First-principles data

1. Sn4Ta4Ti5C6 (No. 156): DFT-PBEsol formation energy from the elements -0.7 eV per atom
2. Y2CoRu (Fm-3m): DFT (r2SCAN) formation energy from the elements -0.2 eV per atom